## (001) NbO4V surface (I41/a), 7.6 Å slab
HSE06 results
ionization energy: 6.3 eV

## Al6Ni5Pt (Pmmm), neutral point defect Pt_{Al} (next to 6 Al and 8 Ni), pure-element reservoirs, 24-atom supercell
r2SCAN results
defect formation energy: 0.6 eV